According to transition-state theory on HSE06-D3(BJ)//r2SCAN+rVV10, the etch step (*Si)SiCl3 → *SiCl + SiCl2(g) (SiCl2 leaving) on Si(111), with one H on each top Si atom (1.15 nm² cell) (remark: r2SCAN+rVV10 missed its lab check on barriers) has a log10(k/s⁻¹) for barrier crossing at 25 °C of -19.2, a log10(k/s⁻¹) for barrier crossing at 250 °C of -5.3 and a log10(k/s⁻¹) for barrier crossing at 600 °C of 2.1.